Ga$_\text{Si}$-Zr$_\text{Si}$ in α-quartz O$_{2}$Si (charge 0, spin 1/2, about C1 symmetry, nucleus: Si with 4 O at 1.60 to 1.62 Å, 3.46 Å from the atom with the most spin) was studied in HSE06 (remark: HSE06, which gave the structure, may spread the hole too far; the isotropic part lacks core polarization), where its principal ²⁹Si hyperfine value (smallest in size) equals 6.60 MHz, its principal ²⁹Si hyperfine value (middle in size) equals 8.24 MHz and its principal ²⁹Si hyperfine value (largest in size) equals 8.75 MHz.
Within HSE06, Ni$_\text{Si}$ in sinoite (N$_{2}$OSi$_{2}$) (charge +1, spin 5/2, about C1 symmetry, nucleus: Si with 1 O at 1.61 Å and 3 N at 1.71 to 1.75 Å, 3.04 Å from the atom with the most spin, mean of 2 alike) (remark: the isotropic part lacks core polarization) is found to have a principal ²⁹Si hyperfine value (smallest in size) of 4.31 MHz, a principal ²⁹Si hyperfine value (middle in size) of 4.90 MHz and a principal ²⁹Si hyperfine value (largest in size) of 5.25 MHz.
Within HSE06, Hf on Si's site next to O on N's site in β-Si3N4 (P63/m) (charge 0, spin 1/2, on the N site with 3 Si at a mean 1.73 Å, about Cs symmetry, nucleus: Si with 4 N at 1.73 to 1.74 Å, 4.64 Å from the atom with the most spin) (remark: this charge is never the stable one; the isotropic part lacks core polarization) is found to have a principal ²⁹Si hyperfine value (smallest in size) of -40.8 MHz, a principal ²⁹Si hyperfine value (middle in size) of -40.9 MHz and a principal ²⁹Si hyperfine value (largest in size) of -48.3 MHz.
Be on Si's site in diamond cubic Si (Fd-3m) (charge -1, spin 1/2, about Cs symmetry, nucleus: Si with 1 Be at 2.21 Å and 3 Si at 2.35 to 2.38 Å, 3.64 Å from the atom with the most spin, mean of 2 alike) was studied in HSE06 (remark: probably depends on the cell's size; the isotropic part lacks core polarization), where its principal ²⁹Si hyperfine value (smallest in size) equals -5.43 MHz, its principal ²⁹Si hyperfine value (middle in size) equals -5.94 MHz and its principal ²⁹Si hyperfine value (largest in size) equals -17.9 MHz.
Within HSE06, La$_\text{Hf}$-Si$_\text{Hf}$ in baddeleyite-type HfO$_{2}$ (charge 0, spin 1/2, about C1 symmetry, nucleus: Si with 5 O at 1.67 to 1.84 Å, part of the defect, 2.99 Å from the atom with the most spin) (remark: a lower, rearranged state exists; the isotropic part lacks core polarization) is found to have a principal ²⁹Si hyperfine value (smallest in size) of 15.7 MHz, a principal ²⁹Si hyperfine value (middle in size) of 16.5 MHz and a principal ²⁹Si hyperfine value (largest in size) of 17.2 MHz.
Within HSE06, Ga$_\text{Si}$-H$_\text{i}$ in zinc-blende GeSi (F$\bar{4}$3m, #216) (an ordered alloy, charge -1, spin 1/2, about Cs symmetry, nucleus: Si with 4 Ge at 2.39 to 2.40 Å, 8.23 Å from the atom with the most spin, mean of 2 alike) (remark: this charge is never the stable one; probably depends on the cell's size; the isotropic part lacks core polarization) is found to have a principal ²⁹Si hyperfine value (smallest in size) of -26.6 MHz, a principal ²⁹Si hyperfine value (middle in size) of -27.2 MHz and a principal ²⁹Si hyperfine value (largest in size) of -30.4 MHz.
Within HSE06, Mn$_\text{Si}$ in 3C-CSi (3C polytype, charge -1, spin 2, about Cs symmetry, nucleus: Si with 4 C at 1.82 to 1.89 Å, 3.11 Å from the atom with the most spin, mean of 2 alike) (remark: the isotropic part lacks core polarization) is found to have a principal ²⁹Si hyperfine value (smallest in size) of -5.57 MHz, a principal ²⁹Si hyperfine value (middle in size) of -5.90 MHz and a principal ²⁹Si hyperfine value (largest in size) of -7.14 MHz.
Within HSE06, Si on La's site next to Zr on La's site in hexagonal La2O3 (P-3m1) (charge +1, spin 1/2, about Cs symmetry, nucleus: Si with 4 O at 1.64 to 1.70 Å, 1 Zr at 3.09 Å and 2 La at 3.23 Å, part of the defect, 3.09 Å from the atom with the most spin) (remark: this charge is never the stable one; the isotropic part lacks core polarization) is found to have a principal ²⁹Si hyperfine value (smallest in size) of -38.6 MHz, a principal ²⁹Si hyperfine value (middle in size) of -39.2 MHz and a principal ²⁹Si hyperfine value (largest in size) of -40.2 MHz.
O$_\text{N}$-Si$_\text{B}$ in hexagonal BN (at the measured lattice, charge -1, spin 1/2, about C1 symmetry, nucleus: Si with 2 N at 1.76 to 1.78 Å, part of the defect and with the most spin) was studied in HSE06 (remark: this charge is never the stable one; the isotropic part lacks core polarization), where its principal ²⁹Si hyperfine value (smallest in size) equals -143 MHz, its principal ²⁹Si hyperfine value (middle in size) equals -152 MHz and its principal ²⁹Si hyperfine value (largest in size) equals -352 MHz.
Within HSE06, hafnium-site vanadium in HfO$_{4}$Si (I4$_{1}$/amd, #141) (charge 0, spin 1/2, about D2d symmetry, nucleus: Si with 4 O at 1.63 Å, 2.94 Å from the atom with the most spin, mean of 2 alike) (remark: the isotropic part lacks core polarization) is found to have a principal ²⁹Si hyperfine value (smallest in size) of -1.76 MHz, a principal ²⁹Si hyperfine value (middle in size) of -2.31 MHz and a principal ²⁹Si hyperfine value (largest in size) of -4.07 MHz.
Si on Hf's site next to Si on Hf's site in HfZrO4 (Pc) (polar orthorhombic phase, Hf and Zr in alternate (001) planes, charge +1, spin 1/2, about C1 symmetry, nucleus: Si with 5 O at 1.68 to 1.81 Å, part of the defect, 1.81 Å from the atom with the most spin) was studied in HSE06 (remark: a lower, rearranged state exists; the isotropic part lacks core polarization), where its principal ²⁹Si hyperfine value (smallest in size) equals 31.4 MHz, its principal ²⁹Si hyperfine value (middle in size) equals 32.4 MHz and its principal ²⁹Si hyperfine value (largest in size) equals 33.3 MHz.
Within HSE06, Si on Al's site next to Zr on Al's site in α-Al2O3 (R-3c) (charge +1, spin 1/2, about C1 symmetry, nucleus: Si with 6 O at 1.69 to 1.91 Å, part of the defect, 3.31 Å from the atom with the most spin) (remark: this charge is never the stable one; the isotropic part lacks core polarization) is found to have a principal ²⁹Si hyperfine value (smallest in size) of -69.3 MHz, a principal ²⁹Si hyperfine value (middle in size) of -69.6 MHz and a principal ²⁹Si hyperfine value (largest in size) of -74.9 MHz.